1. van der Waals bilayer of MoSSe in AbA BcB registry with the S sides of its two S-Mo-Se layers facing each other, under a vertical pressure of 4 GPa, sites lettered from the bottom, anions in capitals: r2SCAN+rVV10 (remark: not checked against measurements) net electron gain of the top layer from the bottom layer 4.41 ×10¹² cm⁻²